Computed values

Compound & Symmetry & System & Method & Result \\
\hline
Al$_3$InN$_6$Sc$_2$ & Amm2 & +1% (001) biaxial strain & DFT-PBE & a 4.436 Å; cell length b 4.440 Å; unit-cell edge length c 12.81 Å; density ρ 4.866 g/cm3; mean distance to the closest neighbouring atom 2.051 Å; shortest center-to-vertex distance in the Al coordination polyhedron 1.979 Å \\
ordered W$_{0.5}$Mo$_{0.5}$O$_2$ & Cm & 1 GPa & PBE+D3(BJ) & a 9.946 Å; cell length b 2.821 Å; unit-cell edge length c 4.886 Å; density ρ 8.442 g/cm3; mean distance to the closest neighbouring atom 2.034 Å; shortest center-to-vertex distance in the Mo coordination polyhedron 2.043 Å \\
Zn4SSe3 & P1 & Cm order with 42% unlike pairs & DFT-r2SCAN & a 3.957 Å; cell length b 6.851 Å; unit-cell edge length c 6.853 Å; density ρ 5.029 g/cm3; mean distance to the closest neighbouring atom 2.392 Å \\
ordered In$_{0.5}$Ga$_{0.25}$Al$_{0.25}$P$_{0.5}$As$_{0.5}$ & Pm & - & DFT-PBE & a 6.775 Å; cell length b 4.110 Å; unit-cell edge length c 7.152 Å; density ρ 4.487 g/cm3; mean distance to the closest neighbouring atom 2.466 Å; β (conventional cell) 90.28 ° \\